First-principles data

## ordered Mg0.5Zn0.5O (Pmc2_1, #26), rhodium dopant on a magnesium site, atomically ordered alloy
r2SCAN results
remark: this charge state isn't settled
Bader charge of the Rh atom (defect charge +1): 1.25 e

## ordered In0.25Al0.75P (P-43m, #215), rhodium dopant on an aluminum site, atomically ordered alloy
r2SCAN results
remark: this charge state isn't settled
Bader charge of the Rh atom (defect charge 0): 0.00 e
Bader charge of the Rh atom (defect charge -1): -0.02 e
Bader charge of the Rh atom (defect charge -2): -0.07 e